Computed values

crystal, space group, case, theory, remark, result
chromium(IV) oxide, Pa-3, -, r²SCAN+rVV10, -, density of states within about 0.4 eV of the Fermi energy 0.222 states/eV per atom; spin polarisation near the Fermi level 100 %; maximum local spin moment 2.157 μB
intermetallic Ti2Nb, I4/mmm, -, WC, -, density of states within about 0.2 eV of the Fermi energy 1.678 states/eV per atom; mean carrier speed at the Fermi energy 2.741 10⁵ m/s
strontium magnesium nitride (SrMg2N2), P-3m1, under biaxial strain of +2% in the (0001) plane, TPSS, -, computed minimum vertical band gap 1.776 eV
Sr3Zn3BiAs2H3, R3, external pressure of 5 GPa, PBEsol, without LO-TO splitting, highest optical phonon frequency at Γ 1274 cm-1